Calculated properties

Ir(CH₂CHCH₂)₃* dissociation to Ir(CH₂CHCH₂)₂(CH₂CHCH)* + H* on NH/Ir(111) with 5.6 NH species/nm², 1.61 nm² surface supercell / RPBE//rev-vdW-DF2 (remark: the layer has a lower arrangement that the search missed; the search may have missed a lower arrangement of the layer) / transition-state level on the energy profile, with the gas-phase reactant as zero 1.61 eV
the reaction SiF3I* → SiF3* + I* on Si-terminated Mo5Si3(110) / RPBE//rev-vdW-DF2 / transition-state level on the energy profile, with the gas-phase reactant as zero 0.75 eV
elementary step *HCOOH → *COOH + *H on Rh(111) in the presence of 1.9 adsorbed MeCp per nm², 1.57 nm² surface supercell / RPBE//rev-vdW-DF2 (remark: any barrier to entering the layer is left out) / transition-state level on the energy profile, with the gas-phase reactant as zero 0.60 eV
reaction HI* → H* + I* on Si-terminated NiSi₂(111) precovered with 6.9 I per nm², 1.15 nm² surface supercell / optB88-vdW//rev-vdW-DF2 (remark: the same calculation in rev-vdW-DF2 missed its lab check on clean surfaces' barriers; any barrier to entering the layer is left out) / transition-state level on the energy profile, with the gas-phase reactant as zero 0.11 eV
surface reaction RhCl₃* → RhCl₂* + Cl* over MnP-structured RhSi(011), Si-terminated, axes b < a < c, with a preadsorbed Rh density of 20.2 per nm², 1.58 nm² surface supercell / RPBE//rev-vdW-DF2 (remark: the saddle is mainly another motion than the bond's breaking) / transition-state level on the energy profile, with the gas-phase reactant as zero -3.99 eV
Mo(C₆H₆)₂* dissociation into Mo(C₆H₆)* and C₆H₆* on Mo(110) with 9.1 preadsorbed CO per nm², 1.75 nm² surface supercell / optB88-vdW//rev-vdW-DF2 (remark: the same calculation in rev-vdW-DF2 missed its lab check on clean surfaces' barriers; the barrier may be too high, as the path starts above the reactants' lowest state; the path may rise further; any barrier to entering the layer is left out; only an estimate, as no saddle converged) / transition-state level on the energy profile, with the gas-phase reactant as zero -1.23 eV
reaction Ru(cymene)(chd)* → Ru(cyclo[CH2CHCHCHCHCH])(cymene)* + H* on Ru(10-15) precovered with 5.9 NH per nm², 1.69 nm² cell, chd: 1,3-cyclohexadiene, cymene: p-cymene / rev-vdW-DF2 (remark: this method missed its lab check on clean surfaces' barriers; the layer rearranges into a higher form than its reference, and a lower one may exist; the search may have missed a lower arrangement of the layer) / transition-state level on the energy profile, with the gas-phase reactant as zero -2.10 eV / E_TS(covered) − E_TS(clean), both relative to the gas phase 3.48 eV
reaction AlH3(N(CH3)3)* → AlH3* + N(CH3)3* on Al-terminated Al3Ti(110) precovered with 10.0 Cl per nm², 1.4 nm² surface supercell / rev-vdW-DF2 (remark: this method missed its lab check on clean surfaces' barriers; the layer has a lower arrangement that the search missed; the barrier may be too high, as the path starts above the reactants' lowest state; the saddle has no imaginary mode on a rigid slab; the surface itself rearranges; the layer rearranges into a higher form than its reference, and a lower one may exist; may include a further rebuilding of the surface) / transition-state level on the energy profile, with the gas-phase reactant as zero 0.57 eV / E_TS(covered) − E_TS(clean), both relative to the gas phase 1.46 eV
surface reaction SiH₃N(CH₃)₂* → SiH₂N(CH₃)₂* + H* over Si-terminated CoSi₂(111) with a preadsorbed cyclopentadienyl density of 4.0 per nm², 1.49 nm² surface supercell / RPBE//rev-vdW-DF2 (remark: the layer has a lower arrangement that the search missed; the saddle has no imaginary mode on a rigid slab; the layer rearranges into a higher form than its reference, and a lower one may exist) / transition-state level on the energy profile, with the gas-phase reactant as zero 2.25 eV
the reaction HN(CH3)2* → N(CH3)2* + H* on Al-terminated γ-TiAl(110) precovered with 8.8 C per nm², 1.37 nm² cell / rev-vdW-DF2 (remark: this method missed its lab check on clean surfaces' barriers; the layer has a lower arrangement that the search missed; the surface itself rearranges; counts from the reactant's rearranged layer; may include a further rebuilding of the surface; the layer is metastable; any barrier to entering the layer is left out) / transition-state level on the energy profile, with the gas-phase reactant as zero -1.24 eV
the reaction SiHCl3* → SiCl3* + H* on Si-terminated tetragonal MoSi2(112) precovered with 8.1 Cl per nm², 1.24 nm² cell / rev-vdW-DF2 (remark: this method missed its lab check on clean surfaces' barriers; the layer has a lower arrangement that the search missed; the surface itself rearranges; the layer rearranges into a higher form than its reference, and a lower one may exist; may include a further rebuilding of the surface) / transition-state level on the energy profile, with the gas-phase reactant as zero 1.91 eV
the reaction Ni(PF3)4* → Ni(PF3)3* + PF3* on Al/Ni-terminated NiAl(110) precovered with 1.8 PF3 per nm², 1.64 nm² cell / RPBE//rev-vdW-DF2 / transition-state level on the energy profile, with the gas-phase reactant as zero 1.46 eV / E_TS(covered) − E_TS(clean), both relative to the gas phase -0.19 eV
SiH₂I₂* dissociation into SiHI₂* and H* on Si-terminated Mo₃Si(110) with 7.4 preadsorbed Br atoms per nm², 1.35 nm² surface supercell / r2SCAN+rVV10//rev-vdW-DF2 (remark: the same calculation in rev-vdW-DF2 missed its lab check on clean surfaces' barriers; the layer rearranges into a higher form than its reference, and a lower one may exist; any barrier to entering the layer is left out; only an estimate, as no saddle converged) / transition-state level on the energy profile, with the gas-phase reactant as zero 0.48 eV
NH₃* dissociation into NH₂* and H* on Si-terminated TaSi₂(101̄2) with 7.9 preadsorbed N atoms per nm², 1.53 nm² surface supercell / r2SCAN+rVV10//rev-vdW-DF2 (remark: the same calculation in rev-vdW-DF2 missed its lab check on clean surfaces' barriers; the barrier may be too high, as the path starts above the reactants' lowest state; the surface itself rearranges; the layer rearranges into a higher form than its reference, and a lower one may exist; the search may have missed a lower arrangement of the layer; may include a further rebuilding of the surface; any barrier to entering the layer is left out) / transition-state level on the energy profile, with the gas-phase reactant as zero -0.35 eV
breakup of surface-bound SiCl₃I into an adsorbed SiCl₂I fragment and one chlorine adatom on the scandium/silicon-terminated (010) face of ScSi (c the shortest axis, b the longest) / rev-vdW-DF2 (remark: this method missed its lab check; it probably has a faster way to split; only an estimate, as no saddle converged; a reactant or product has no intact minimum) / transition-state level on the energy profile, with the gas-phase reactant as zero -0.35 eV
elementary step IrCl₃* → IrCl₂* + Cl* on the Ir-precovered (19.1 per nm²) Si-terminated IrSi(011) surface, axes b < a < c, 1.57 nm² surface supercell / rev-vdW-DF2 (remark: this method missed its lab check on clean surfaces' barriers; the surface itself rearranges) / transition-state level on the energy profile, with the gas-phase reactant as zero -6.08 eV
the reaction WO2Cl2* → WO2Cl* + Cl* on Si-terminated tetragonal WSi2(112) precovered with 14.5 Si per nm², 1.24 nm² cell / r2SCAN+rVV10//rev-vdW-DF2 (remark: the same calculation in rev-vdW-DF2 missed its lab check on clean surfaces' barriers; the search may have missed a lower arrangement of the layer) / transition-state level on the energy profile, with the gas-phase reactant as zero -2.34 eV / E_TS(covered) − E_TS(clean), both relative to the gas phase 0.21 eV
SiH₄* → SiH₃* + H* on Co/Si-terminated CoSi(100) with 3.2 Me-amd per nm², 1.56 nm² cell, Me-amd: N,N'-dimethylacetamidinate / RPBE//rev-vdW-DF2 (remark: the layer has a lower arrangement that the search missed) / transition-state level on the energy profile, with the gas-phase reactant as zero 0.71 eV